DFT results

interstitially incorporated Mo in amorphous Ta3N5, defect charge +6, ensemble average over cells
functional: DFT-r2SCAN
remark: a learned potential made the glass
Q_Bader(Mo) at the saddle point of the migration path: 2.17 e
total spin magnetic moment at the top of the migration barrier: 0.0 μB
closest-atom distance from Mo in the transition-state configuration for migration: 1.85 Å
E_strain of the glass (transition state of migration): 10.18 eV

amorphous phase of In-Ga-Zn-O with 2:3:1 cation stoichiometry, O atom (bonded to 3 In and 1 Ga at 1.90 to 2.38 Å), quenched sample no. 5, free of defects
functional: r2SCAN with semicore states
remark: such values missed their lab check; a learned potential made the glass
C_Q (e²qQ/h) of ¹⁷O: -2.69 MHz

β-ZrF4(100) with one ZrF4 adunit, reaction Zr(CH3COO)3* + F* + CH3COOH(g) → Zr(CH3COO)4* + HF(g) at the added Zr atom (originally bonded to 6 F), 1.54 nm² surface cell
functional: HSE06-D3(BJ)//r2SCAN+rVV10
remark: not checked against measurements; a state may be metastable; crowded by its periodic images
reaction energy of ligand uptake: 0.19 eV

NbC in Fm-3m, gold diffusion via vacancies, Nb sublattice, paired with V_Nb, rich limits at the elemental references or the onset of spontaneous vacancy formation, other compounds not considered
functional: DFT-r2SCAN
remark: this method missed its lab check; an upper bound; diffusion in real samples may be far faster
diffusion activation energy at the equilibrium vacancy concentration under Nb-rich conditions: 5.39 eV
diffusion activation energy at the equilibrium vacancy concentration under C-rich conditions: 5.33 eV

IrO2 in P42/mnm, B_i, in equilibrium with B2H6 and H2 at 1 bar each, compound phases excluded
functional: RPBE on rescaled r2SCAN geometries
remark: not checked against measurements; beyond the dilute limit, so only a formal value
log10 of the equilibrium concentration of dissolved B in atoms per host atom at 100 °C: 7.0
log10 of the equilibrium concentration of dissolved B in atoms per host atom at 400 °C: 5.9
log10 of the equilibrium concentration of dissolved B in atoms per host atom at 800 °C: 5.6

(Zn, Ti)-codoped w-AlN with Zn on 16.7% and Ti on 16.7% of cation sites, (0001) film, -2% biaxial strain, Al32Zn8Ti8N48 SQS cell, homogeneous polarization switching via the h-BN-like structure
functional: r2SCAN+rVV10
remark: this method missed its lab check; real films switch at far lower fields
intrinsic coercive field from the maximum slope of the switching path, forward: 38.6 MV/cm
intrinsic coercive field for backward switching, from the steepest slope of the energy path: 37.2 MV/cm

Sc adatom on a free-standing h-BN monolayer with a 21.8° 5-7 grain boundary with N-N bonds
functional: r2SCAN+rVV10
remark: not checked against measurements; a trap on the path costs more to leave; from below, a trap on the path costs more to leave; the highest hop lies on one face, not in the crossing
through-sheet diffusion barrier from above, starting at the landing site: 0.54 eV
bottom-to-top penetration barrier (E_b) from the as-landed adsorbed state: 0.65 eV

Rh(111)-supported Ta5 cluster, most stable configuration found, no reaction with the surface
functional: r2SCAN+rVV10
remark: this method missed its lab check; the program warned about an electronic state; the slab's magnetism may be an artefact
binding energy per atom relative to isolated adatoms (positive = bound): -0.22 eV
single-atom removal energy, referenced to an isolated adatom on the surface: -0.13 eV
energy per atom above the bulk-metal reference: 0.44 eV
per-atom atomization energy of the supported cluster, to free atoms and the bare surface: 7.87 eV
splitting energy into 3-atom + 2-atom adsorbed clusters: 0.20 eV

a-HfO2 (6.7 OH/nm²), band of the symmetric Hf-O stretch of OH bonded to two Hf (mixed with the Hf-O stretch of OH bonded to Hf; one mode per cell), cell area 1.2 nm²
functional: DFT-PBEsol
remark: such values missed their lab check in r2SCAN+rVV10; one small patch, and a learned potential made the glass; less sure, as it couples to atoms that were held
band position (harmonic approximation): 510 cm-1

S substituting for Ir at the coincidence interface of IrAl(110) with Ta-terminated WC-type TaN(0001), substituting on the most open Ir site, one solute atom per 1.14 nm², matched at 9:16 surface cells, rotated by 5.9°, TaN strained by -0.4% and -4.2%
functional: DFT-r2SCAN
remark: not checked against measurements; an idealized interface, with no sites tried inside the TaN
segregation energy relative to a substitutional site in bulk IrAl (negative = favorable segregation): -1.93 eV

surface step chd* → cyclo[CH2CHCHCHCHCH]* + H* on the Mo(110) surface carrying 3.6 preadsorbed PF3 per nm², 1.12 nm² cell, chd: 1,3-cyclohexadiene
functional: RPBE//rev-vdW-DF2
energy barrier for the surface reaction from the adsorbed initial state: 0.45 eV
ΔE_a,app (covered − clean), with gas-phase reference states: 0.56 eV

4H-SiC, (Sc_Si–B_Si) defect complex, 4H polytype, charge -1, spin 1/2, on the hexagonal site of Si and the quasi-cubic site of Si, about Cs symmetry, nucleus: B with 4 C at 1.69 to 1.82 Å, part of the defect, 1.69 Å from the atom with the most spin
functional: PBEsol on HSE06 geometries
isotropic hyperfine parameter a for ¹¹B: -14.1 MHz
b(¹¹B) (A∥ = a + 2b): 1.18 MHz
¹¹B nuclear quadrupole coupling eQV_zz/h: -0.40 MHz
∫(ρ↑ − ρ↓) dV over the atom's Voronoi cell: 0.006 electrons

NiSi in Pnma, pair of substitutional arsenic (replacing silicon) and interstitial hydrogen atoms, MnP prototype, 96-site supercell, pair distance 2.20 Å, 3 common host neighbours, H coordinated by 3 Ni and 1 Si
functional: DFT-r2SCAN
shortest H-Ni interatomic distance: 1.68 Å

gaseous PH2SiCl3
functional: ωB97X-D3(BJ)
μ: 1.39 D

amorphous In-Ga oxide (In:Ga = 1:5), Ga atom (with a share of the trapped electrons; neighbours O at 1.86, 1.93 and 1.98 Å; nearest metal Ga at 2.44 Å; 1.39 Å from the defect) at an O vacancy with one H 3.0 Å away (charge -1; as H on metal; the missing O was bonded to 3 Ga; the metals nearest to the vacant site are Ga at 1.4 Å, Ga at 1.7 Å, Ga at 2.2 Å, Ga at 3.5 Å and Ga at 3.5 Å)
functional: DFT-r2SCAN
remark: such values missed their lab check; a learned potential made the glass; metals trap two of the electrons, and in HSE06 such forms are almost never as stable as charge +1; includes a lasting rearrangement of the glass; the sign means little, as η is near 1
gallium-71 quadrupolar coupling C_Q: -20.4 MHz
EFG asymmetry parameter η: 0.93

interstitial Ga near the a-HfO2/a-InGaZn4O7 interface, 6.8 Å into the amorphous InGaZn4O7 from interface 1, bonded to 5 O at charge +3, Fermi level at the VBM of amorphous InGaZn4O7, against α-Ga
functional: DFT-HSE06
remark: one site in one model; includes a wider rearrangement of the stack; the defect moves or rebonds away from this site; not converged with the cell's size; a hybrid's energy for a metal is a doubtful reference; not checked against measurements
defect formation energy in charge state +3: -7.88 eV

second transition state in the aqueous oxidation of the Ge-Si bond of Ge(SiH3)2(OH)-SiH3 (a cluster model of SiGe) by H2O2 with HF, 3 further explicit waters, etchant at 1 mol/L, its parts already together, multistep oxidation; at this point: Ge-Si breaks
functional: B3LYP-D4/C-PCM
length of the Ge–Si bond to the leaving group: 2.631 Å
absolute value of the imaginary frequency: 199 cm-1

V_Si defect in the near-interface region of SiO2-on-Si0.5Ge0.5(001) with Si0.5Ge0.5 pseudomorphically strained to Si, 0.9 Å into the Si0.5Ge0.5 from interface 1, at a site bonded to 1 Ge + 2 O + 1 Si
functional: DFT-HSE06
remark: one site in one model; shallow levels aren't counted; the defect moves or rebonds away from this site
energetically favoured charge state with E_F at the top of the Si0.5Ge0.5 valence band: 0.00 e
lowest-energy charge state with the Fermi level at the Si0.5Ge0.5 CBM: -1 e

GeTe in R3m, polar rhombohedral structure, in compression along [2-1-10], other stresses relaxed
functional: RPBE
remark: not checked against measurements; in r2SCAN an instability sets in before the peak
ideal strength in compression (first peak of true stress vs. strain): 12.7 GPa
engineering compression strain ε_peak corresponding to the peak stress: 19 %

an interstitial N2 molecule in amorphous In-Zn oxide (In:Zn = 1:5), mean over sites beside voids
functional: r2SCAN + transition-state theory
remark: a learned potential made the glass; not checked against measurements; a lower hop is often missed; one hop doesn't show how mobile it is
log10 of the lowest-barrier hop rate per second for N2 migration, charge 0, at 100 °C: -7.3
log10 of the lowest-barrier hop rate per second for N2 migration, charge 0, at 250 °C: -1.4
log10 of the lowest-barrier hop rate per second for N2 migration, charge 0, at 400 °C: 1.8

Co in P63/mmc, close-packed steps (A and B in turn) on the (0001) surface, unreconstructed, one layer high
functional: LDA on rescaled PBEsol geometries
remark: the same calculation in r2SCAN+rVV10 missed its lab check
E_step per unit length (extrapolated to L → ∞ from terrace widths L = 4.3–10.6 Å): 207.1 meV/Å

substitutional P on the Ru site at the Σ7(321)[-111] symmetric tilt grain boundary in CsCl-type RuAl, boundary loaded with 1.0 solute atoms per nm²
functional: RPBE
remark: not checked against measurements
segregation energy relative to the equivalent site in bulk RuAl (negative if bound), most stable site: -1.22 eV

amorphous phase of In-Ga-Zn-O with 1:1:4 cation stoichiometry, Zn atom (bonded to 4 O; 3.74 Å from the defect) at interstitial H (charge -1; as a hydroxyl; nearest metals Zn at 2.3 Å, Zn at 2.7 Å, Zn at 2.7 Å, Ga at 2.8 Å and In at 2.8 Å)
functional: DFT-r2SCAN
remark: such values missed their lab check; a learned potential made the glass; metals trap two of the electrons, and in HSE06 such forms are almost never as stable as charge +1; includes a lasting rearrangement of the glass
QCC C_Q for Zn-67: -13.2 MHz
EFG asymmetry parameter η: 0.63

Ta(CH3)3Cl2 on the Al-terminated (110) surface of Al3Ta precovered with 17.9 Ta/nm², surface cell area 1.4 nm²
functional: rev-vdW-DF2
remark: it may split as it lands
maximum C-H bond length within the adsorbate: 1.16 Å
maximum Ta-Cl bond length within the adsorbate: 2.95 Å

ordered Hf0.5Zr0.5O2 in Pc, (Y_Zr–Al_Zr) defect complex, polar orthorhombic phase, Hf and Zr in alternate (001) planes, charge 0, atom: O with 1 O at 1.50 Å, 1 Al at 1.88 Å and 1 Hf at 2.31 Å, 1.9 Å from the defect
functional: DFT-r2SCAN
O Bader charge q (ground state): -0.79 e
Δq_Bader(O) relative to the pristine bulk: 0.53 e

alpha-phase Al2O3 with a clean exposed (1-102) plane, ordered monolayer of the phosphonic acid C4H11O3P (R-PO(OH)2 → RPO3H* + H*, R = butyl, H* on a surface anion), 4.11 molecules/nm², 1 per cell
functional: optB88-vdW on rev-vdW-DF2 geometries
remark: this kind of calculation missed its lab check; such changes were mostly too negative
work function shift relative to the uncoated surface, from the vacuum potential step in the absence of band bending: -1.19 eV

bare W(110), surface W atom (bonded to 10 W, and to O of the adsorbate; 0.2 Å above the adsorbate-free surface's top heavy atom) beside reacted WOCl4 (split into ClOW (on W) and 3 × Cl (on W)), coverage 0.88 per nm²
functional: r2SCAN on r2SCAN+rVV10 geometries
remark: other products may be lower
ground-state q_Bader(W): 0.54 e
Bader charge of W with the core hole (hole charge included): -0.04 e

Y/Ta co-substituted Pca2₁ HfO2 (Y on 6.25% of cation sites, Ta on 6.25% of cation sites), 0% biaxially strained (001) film, disorder represented by a single Hf28Y2Ta2O64 SQS, concerted polarization flip along the tetragonal pathway
functional: DFT (LDA)
remark: not checked against measurements
ferroelectric switching barrier: 67.3 meV per formula unit
ΔE(reversed − initial), same dopant site occupancy: -3.5 meV per formula unit
half of the polarisation reversal 2P_s along the c-axis: 56.1 μC cm⁻²

Hg-doped GaN (P63mc, 6.25% of Ga sites substituted, 2.7×10²¹ cm⁻³), periodic dopant array, charge state q = 0, cell fixed to the undoped r2SCAN lattice, local symmetry 3m
functional: DFT-r2SCAN
remark: not checked against measurements
mean Hg nearest-neighbour bond length: 2.182 Å
shortest bond length around Hg: 2.150 Å
longest bond distance from Hg to its first coordination shell: 2.193 Å
Hg offset from the regular lattice position: 0.12 Å
spin magnetic moment per dopant atom: 1 μB
average bond length of the replaced host atom before doping: 1.948 Å

amorphous phase of In-Ga-Zn-O with 10:1:1 cation stoichiometry, O atom (bonded to 3 In and 1 Zn; 3.37 Å from the defect) at an O vacancy holding one H (charge +1; as H on metal; the missing O was bonded to 1 In, 1 Ga and 1 Zn; nearest metals Ga at 1.8 Å, Zn at 2.0 Å, In at 2.2 Å, In at 3.3 Å and In at 3.7 Å)
functional: DFT-r2SCAN
remark: not checked against measurements; a learned potential made the glass; the structure isn't a minimum in HSE06; without the cell's charged background, about 0.2 eV higher per unit of positive charge; with the core hole its sign may differ
initial-state chemical shift of the O 1s binding energy from its mean in the defect-free film: 0.08 eV
O 1s binding energy shift in the initial-state approximation, relative to the same atom without the defect: 0.01 eV

anatase TiO2(101), bare, reaction AlMe3 → AlMe2* + Me* (dissociative adsorption), 1.16 nm² supercell
functional: r2SCAN+rVV10
remark: charges from the smooth valence density
QTAIM charge on the reacting Ti atom at the transition state: 2.27 e
QTAIM charge on the reacting O atom at the transition state: -1.38 e
QTAIM charge on the reacting Al atom at the transition state: 2.31 e
QTAIM charge on the reacting C atom at the transition state: -0.40 e

amorphous oxide of In and Zn in the atomic ratio 2:1, O atom (bonded to 2 In and 1 Zn; to 2 In and 2 Zn without the defect; 3.99 Å from the defect) at an O vacancy (charge +2; the missing O was bonded to 3 In and 1 Zn; nearest metals In at 2.3 Å, In at 2.3 Å, In at 2.6 Å, Zn at 2.7 Å and In at 3.3 Å)
functional: LAK on r2SCAN geometries
remark: such values missed their lab check; a learned potential made the glass; includes a lasting rearrangement of the glass
C_Q (e²qQ/h) of ¹⁷O: 4.84 MHz